| crystal | symmetry | system | functional | V_rel(pair) − ΣV_rel(isolated defects) [Å3] | greatest distance moved by a host atom [Å] | Bader charge on Mn [e] | shortest Mn-Cu interatomic distance [Å] | displacement of Mn from the ideal lattice site [Å] | Bader charge on P [e] |
|---|---|---|---|---|---|---|---|---|---|
| Cu | #225 | substitutional Mn-P pair (both on Cu sites), 2.56 Å pair in a 108-site cell, parent sites 2.53 Å apart, 4 host atoms common to both first shells | r2SCAN meta-GGA | -0.1 | 0.05 | 0.74 | 2.56 | 0.02 | -0.64 |